DFT results

formula  symmetry  case  theory  remark  work function Φ [eV]  measured
Si-substituted Al(111) with 25% Si in the first atomic layer  -  -  DFT-PBEsol  the added element's arrangement is assumed  4.13  -
Sb-substituted W(110) with 25% Sb in the first atomic layer  -  -  DFT-PBEsol  the added element's arrangement is assumed  4.39  -
CoSi2  Fm-3m  (111) surface, outer planes as cut: Si/Co/Si/Si at depths of 0.0/0.8/1.5/3.1 Å  RPBE//rev-vdW-DF2  not checked against measurements  4.97  CoSi2 (Fm-3m): work function = 4.55 eV (polycrystal)
CuAl  C2/m  (100) surface, outer planes as cut: Al/Al/Cu/Cu at depths of 0.0/0.3/1.2/1.3 Å, axes: 12.1 × 4.1 × 6.9 Å  rev-vdW-DF2  not checked against measurements  4.18  -
bare NiSi(010), in the setting Pnma, whose b is the shortest axis  -  in the lower form that is left once adsorbed HI is removed  r2SCAN+rVV10  the thin slab distorts  4.69  -
RuAl  Pm-3m  (5 -1 1) free surface, unreconstructed, vicinal to Al-ended (100), third lowest-energy edge termination in PBEsol at midway chemical potentials, whose least coordinated atom is Al with 7 neighbours, with 1 fewer Al atom per period than the crystal and its terraces would have  RPBE on rescaled PBEsol geometries  not checked against measurements  3.82  -
Cu(100) with Ta in a quarter of its top layer  -  -  DFT-PBEsol  the added element's arrangement is assumed  4.33  -
Mg-substituted Ir(111) with 25% Mg in the first atomic layer  -  -  r2SCAN+rVV10  the added element's arrangement is assumed  4.93  -
Ta  Im-3m  (7 7 -2) free surface, unreconstructed, vicinal to (110)  DFT-PBEsol  not checked against measurements  4.43  -
(310)-oriented Mo surface  Im-3m  unreconstructed, vicinal to (110)  LDA on rescaled PBEsol geometries  not checked against measurements  4.17  work function = 4.13 eV ((310) face, relative to emitter average, field emission)
Zn-substituted Ru(0001) with 25% Zn in the first atomic layer  -  -  RPBE  the added element's arrangement is assumed  4.68  -
Rh(111) under 1.5% of biaxial tension  -  -  r2SCAN+rVV10  the slab's magnetism may be an artefact  5.15  -